DFT results

We ran r2SCAN on a neutral vacancy on the Ca sublattice in CaYZn₄ (Immm) (24-atom cell, from the pure elements) and found that its formation energy is 2.71 eV. We ran HSE06 on neutral C at an interstitial site in Ru₂CuAl₃ (P4/nmm) (24-atom cell, from the pure elements) (remark: doubtful: it includes the strain energy of another functional's geometry) and found that its formation energy is 3.50 eV. We ran HSE06 on a neutral vacancy on the O sublattice (site 2 of 3) in KTaO₃ (Cmmm) (40-atom cell, from the pure elements) (remark: doubtful: it includes the strain energy of another functional's geometry) and found that its formation energy is 6.50 eV. We ran SevenNet-0 (machine-learned potential) on a neutral vacancy on the Ag sublattice (site 1 of 10) in Ag₁₀In₃SnSb₂ (Pm) (32-atom cell, from the pure elements) and found that its formation energy is 0.35 eV. When a neutral vacancy on the C sublattice (site 5 of 5) in TaNbC₂ (P-1) (32-atom cell, from the pure elements) is calculated with HSE06 (remark: doubtful: it includes the strain energy of another functional's geometry), the formation energy is 0.27 eV. We ran r2SCAN on a neutral Ru vacancy (next to 8 Al, 1 Ni and 5 Ru) in Ru3CoNi2Al6 (Amm2) (24-atom cell, from the pure elements) and found that its formation energy is 1.53 eV. When a neutral vacancy on the Ir sublattice in Mg₃Ir₂RhSn₃ (P-62m) (27-atom cell, from the pure elements) is calculated with rev-vdW-DF2 (remark: doubtful: it includes the strain energy of another functional's geometry), the formation energy is 0.99 eV. When a neutral Mo vacancy (site 3 of 3) in TaMo3Se6Te2 (P1) (24-atom cell, from the pure elements) is calculated with r2SCAN (remark: doubtful: it includes the strain energy of another functional's geometry), the formation energy is 4.12 eV. When a neutral vacancy on the Al sublattice in AlGa (R-3m) (under -1.5% of biaxial strain in the (0001) plane ({111} on the underlying cubic axes), 32-atom cell, Al-rich) is calculated with PET-MAD-S 1.6 (machine-learned potential), the formation energy is 0.15 eV. We ran WC on neutral B at an interstitial site in CoAl₃ (Cmcm) (24-atom cell, Al-rich) (remark: doubtful: it includes the strain energy of another functional's geometry) and found that its formation energy is 2.32 eV. When neutral antisite Te on the Mo sublattice (site 1 of 4) in Mo₄S₄Se₃Te (Cm) (24-atom cell, from the pure elements) is calculated with HSE06+D3(BJ) (remark: doubtful: it includes the strain energy of another functional's geometry), the formation energy is 5.71 eV. When neutral B at an interstitial site in Ti₂W (I4/mmm) (27-atom cell, Ti-rich) is calculated with r2SCAN, the formation energy is -0.13 eV. When neutral H at an interstitial site in TiNbZn₂ (P4/mmm) (32-atom cell, from the pure elements) is calculated with r²SCAN+SOC (remark: doubtful: it includes the strain energy of another functional's geometry), the formation energy is -0.34 eV. When a neutral vacancy on the N sublattice in Sr₃ZnN (Pm-3m) (35-atom cell, from the pure elements) is calculated with HSE06 (remark: doubtful: it includes the strain energy of another functional's geometry), the formation energy is 0.81 eV. We ran HSE06 on neutral antisite Si on the Cu sublattice (site 4 of 4) in Cu₆InSi (Pmm2) (32-atom cell, from the pure elements) (remark: doubtful: it includes the strain energy of another functional's geometry) and found that its formation energy is 0.72 eV. When a neutral Si vacancy (next to 3 C) in Si4C3Ge (Pmc21) (32-atom cell, from the pure elements) is calculated with LDA+SOC (remark: doubtful: it includes the strain energy of another functional's geometry), the formation energy is 3.48 eV.